Computed values

Ir on Sr's site in cubic SrTiO3 (Pm-3m) was studied in DFT (r2SCAN), where its net atomic charge of Ir from Bader analysis, defect charge state +5 equals 2.25 e, its net atomic charge of Ir from Bader analysis, defect charge state +3 equals 1.87 e, its net atomic charge of Ir from Bader analysis, defect charge state +2 equals 1.68 e, its net atomic charge of Ir from Bader analysis, defect charge state +1 equals 1.35 e and its net atomic charge of Ir from Bader analysis, defect charge state -1 equals 0.58 e.